Calculated properties

- clean tungsten (110) surface, reaction Ta(NtBu)(NMe2)3 → Ta(NtBu)(NMe2)2* + NMe2* (Ta(NtBu)(NMe2)3 = (tert-butylimido)tris(dimethylamido)tantalum) at a full inhibitor layer of butanethiol (bound by BuSH → C4H9* + S* + ½ H2; 2.7 per nm²), lateral cell area: 1.48 nm²: r²SCAN+rVV10 (remark: the inhibitors move aside, over an unknown barrier) q$_{Bader}$ of the reacting W atom at the transition state 0.48 e, q$_{Bader}$ of the reacting Ta atom at the transition state 2.39 e, q$_{Bader}$ of the reacting N atom at the transition state -1.18 e
- amorphous WO$_3$ surface bearing 4.1 OH groups per square nanometer, a model of the native oxide on W metal, reaction C2H3O2* + H2O → AcOH + OH* at a full inhibitor layer of acetic acid (bound by AcOH + OH* → C2H3O2* + H2O; 3.4 per nm²), lateral cell area: 1.46 nm²: r²SCAN+rVV10 (remark: one patch of a glass that a learned potential made) q$_{Bader}$ of the reacting W atom at the transition state 3.15 e, q$_{Bader}$ of the reacting H atom at the transition state 0.67 e